Calculated properties

H3NiTi [Cmcm, #63]
functional: DFT-r2SCAN
L* value: 75
CIELAB a*: -1
b*: 10
CIELAB chroma C*: 10